{"formula": "MoWO6", "sg": "P4mm", "case": "-3.6% uniaxial strain along [110]", "xc": "HSE06@PBE", "remark": "doubtful: the cells may differ in a second way, such as a distortion that only some of them made, so their differences needn't come from the stated change", "calculated Eg [eV]": 1.21}
{"formula": "PbTi2SnO6", "sg": "Fm-3m", "xc": "DFT (PBE)", "directionally averaged hole effective mass (harmonic mean) [m_e]": 0.377}